{"formula": "zincblende GeSi", "sg": "F-43m", "case": "Cd atom occupying a Si lattice site", "xc": "DD-RSH-CAM", "nearest-neighbour Cd–Ge distance, charge state -2 [Å]": 2.49, "displacement of Cd from the lattice site in charge state -2 [Å]": 0.01}